DFT results

Ca2Ga2O5 [Ima2], Na on Ca's site | the study of a defect (r2SCAN, against HSE06's band edges, with one trapped carrier's self-interaction removed) | E_form (mid-gap Fermi level, growth conditions favoring the defect): 0.20 eV | mid-gap defect formation energy minimised over sites and allowed chemical potentials: 0.20 eV
Ag2Tl2GeTe4(110) surface [#42] | r2SCAN (remark: perhaps lowered by a distortion) | surface formation energy: 0.2 J/m^2
thoreaulite (Ta2SnO6) | HSE06 | calculated minimum direct energy gap: 3.09 eV | calculated band gap with SOC: 3.03 eV
Zn2Ba6O [#14] | r2SCAN+rVV10 (remark: the magnetic order is undecided) | magnetic moment per atom: 0.0 Bohr magnetons per atom
sillenite Bi12GeO20, neutral missing Bi atom (v_Bi) | r2SCAN | net magnetic moment of the vacancy supercell relative to the pristine supercell: 1 μB
TaHoBa2O6 [#225] | G0W0@r2SCAN (remark: 4f levels left out) | calculated E_g,dir − E_g (G0W0, no excitonic effects): 0.00 eV
AlDy2S [#63] | r2SCANh | density: 7.02 g/cm3 | decomposition energy (negative if stable): 7 meV atom⁻¹
LiBa16Cu31O32 [C2/m] | HSE06 | formation energy from the elements: -1.4 eV per atom
PtZr2(312) surface [#140] | r2SCAN | surface formation energy: 1.9 J/m^2
matlockite-type SrClF [P4/nmm], (001) surface | r2SCAN+rVV10 | semilocal electron affinity χ = E_vac − E_C: 1.72 eV | ionisation potential from a semi-local functional: 8.14 eV
Nb3Bi2S6 [#193] | HSE06 with spin-orbit coupling | E_g(HSE06) − E_g(HSE06+SOC): 0.00 eV
W12Sc7MnO48 [#1] | PBE0 (remark: the magnetic order is undecided) | largest local moment: 3.33 μB | saturation magnetisation μ_0M_s: 0.04 T
ZnCdTeSe [#160] | HSE06 | calculated minimum direct energy gap: 0.81 eV | calculated band gap with SOC: 0.50 eV
Mg2AsN3 [#36] | derived from a search for surface states (r2SCAN) (remark: may differ on a face or cut of like energy) | surface band gap as a percentage of the bulk gap at the semi-local level: 86 %
LaPd2Te2 [Pnma] | r2SCAN+rVV10 | shear modulus μ: 23 GPa | tensile modulus: 63 GPa
BeNaSb(11-24) surface [#194] | r2SCAN | surface formation energy: 0.6 J/m^2
double perovskite BiLaSr2O6 | HSE06 | magnetic moment per atom: 0.0 Bohr magnetons per atom
BeZrSi(10-11) surface [#194] | PBEsol | surface formation energy: 2.5 J/m^2
Cu5Au3 [Cmmm], (111) surface | RPBE | workfunction: 4.5 eV
NiSr6Ba2 [#225] | r2SCAN+rVV10 (remark: the magnetic order is undecided) | largest local moment: 0.03 μB | saturation magnetisation μ_0M_s: 0.01 T | Fermi-level spin polarization magnitude: 2 %
Al5IrSc(001) surface [#123] | the study of adsorption in HSE06 (starting from r2SCAN's structures) | chlorine adsorption energy calculated with the HSE06 hybrid functional: -2.35 eV
Ru5Rh [Cm] | r2SCAN | density: 12.45 g/cm3 | decomposition energy (negative if stable): 7 meV atom⁻¹ | energy of cohesion: 6.15 eV per atom | DOS at E_F: 0.82 per eV per atom
In2CdSeS3 [#44] | r2SCAN | volume: 24 Å³/atom
In2MgGeN4 [#7] | HSE06+D3 | calculated VBM–CBM gap: 2.3 eV
Sc3Ge2 [P4/mbm], interstitial N | r2SCAN (remark: in a cell of 20 atoms) | E_bind (single N interstitial): 3.43 eV | effective volume of one added nitrogen atom: 0.0 Å3
Ga2Mn4Tc3(001) surface [#2] | r2SCAN (remark: perhaps lowered by a distortion) | surface formation energy: 2.2 J/m^2
Zn2Rh3Sr [#191] | r2SCAN | formation energy from the elements: -0.4 eV per atom
LuRhSn [P-62m], (10-10) surface | r2SCAN | workfunction: 3.8 eV
Ag2BaO2 [#141] | an optimally tuned hybrid with spin-orbit coupling | calculated VBM–CBM gap: 3.2 eV
AlMoHf(111) surface [#38] | r2SCAN | surface formation energy: 2.3 J/m^2
LaPt2Al [Pnma] | r2SCAN | density: 11.59 g/cm3 | decomposition energy (negative if stable): 38 meV atom⁻¹ | energy of cohesion: 5.91 eV per atom | DOS at E_F: 0.39 per eV per atom
LiY2Si2 [P4/mbm], (100) surface | r2SCAN | surface formation energy: 1.3 J/m^2